Calculated properties

Q: What does r2SCAN+rVV10 give for the reaction B-O-H* + HfCl4 → B-O-HfCl3* + HCl (next cycle's ligand exchange; following O-H* + BCl3 → O-BCl2* + HCl and then O-BCl2* + H2O → O-BCl(OH)* + HCl and then O-BCl(OH)* + H2O → O-B(OH)2* + HCl; the grafted B is bonded to one O of the surface) on α-cristobalite SiO2(101) with 4.9 Q3 silanols (single Si-OH) per nm² (1.63 nm² surface cell)?
A: The Bader charge of the reacting O atom at the transition state is -1.48 e, the Bader charge of the reacting H atom at the transition state is 0.48 e, the Bader charge of the reacting Hf atom at the transition state is 2.56 e and the Bader charge of the reacting Cl atom at the transition state is -0.50 e.